According to hybrid DFT (HSE06), the ordered Mg₀.₅Zn₀.₅O (100) surface in Pmmn (film thickness 9.0 Å) has an electron affinity (EA) of 3.45 eV.